amorphous ternary oxide containing gallium and zinc in a mole ratio of 1 to 2, O atom (bonded to 2 Ga and 1 Zn; 2.84 Å from the defect) at an O vacancy holding one H (charge +1; as H on metal; the missing O was bonded to 2 Ga and 1 Zn; nearest metals Ga at 2.1 Å, Zn at 2.3 Å, Ga at 2.4 Å, Ga at 3.0 Å and Zn at 3.2 Å) | r2SCAN meta-GGA (remark: such values missed their lab check; a learned potential made the glass; includes a lasting rearrangement of the glass) | ¹⁷O quadrupolar coupling constant C_Q 4.20 MHz | EFG tensor asymmetry 0.30
amorphous In-Ga-Zn oxide (In:Ga:Zn = 5:1:3), Zn atom (bonded to 3 O; to 4 O without the defect; 3.83 Å from the defect) at an O vacancy holding one H (charge -1; as H on metal; the missing O was bonded to 4 In; nearest metals In at 1.7 Å, In at 1.8 Å, In at 2.2 Å, In at 2.4 Å and Zn at 3.2 Å) | LAK on r2SCAN geometries (remark: such values missed their lab check; a learned potential made the glass; it may ionize in a larger cell; metals trap two of the electrons, and in HSE06 such forms are almost never as stable as charge +1) | nuclear quadrupole coupling constant C_Q of ⁶⁷Zn 46.6 MHz
zinc blende SiGe (space group F-43m, cubic), Si-site Ag (AgSi), an ordered alloy, charge 0, spin 1/2, about Cs symmetry, nucleus: Si with 4 Ge at 2.40 to 2.42 Å, 2.4 Å from the atom with the most spin, mean of 2 alike | r2SCAN on HSE06 geometries (remark: not the lowest state that a search found; not HSE06's ground state; may be spin-contaminated; sensitive to the k-mesh; rough, as it's sensitive to the k-mesh; the isotropic part lacks core polarization) | isotropic ²⁹Si hyperfine parameter A_iso 14.4 MHz | anisotropic part b of the silicon-29 hyperfine interaction (where A∥ = a + 2b) 2.45 MHz
clean InAs(110), O atom (in CH3O; bonded to C, and to In of the surface) of the adsorbed product of the step MeOH → OMe* + H* (MeOH dissociates at a bond to H), 0.64 nm⁻² coverage | r2SCAN on r2SCAN+rVV10 geometries (remark: the product may have lower forms) | O Bader charge (ground state) -1.18 e | final-state Bader charge of O, including the core-hole charge -0.71 e | Bader electrons gained by the adsorbate upon core-hole creation (overestimates the charge transfer) 0.31